reaction Ru(hfac)2(CO)2* → Ru(hfac)2(CO)* + CO* on Ru(0001) precovered with 3.8 CO per nm², 1.59 nm² cell, hfac: hexafluoroacetylacetonate; rev-vdW-DF2; Ru-C bond length in the transition state (breaking bond) 2.48 Å; ν‡ (magnitude of the imaginary frequency, fixed slab) 82 cm⁻¹; net charge on the adsorbate at the saddle point (Bader partitioning) -1.46 e; zero-point energy correction to the forward activation energy 0.00 eV